Calculations on Ca2P2Se6 (P21/c) with PBEsol, at the excited state's structure yield a depth of the Ce³⁺ 5d level below the conduction band minimum of 0.61 eV.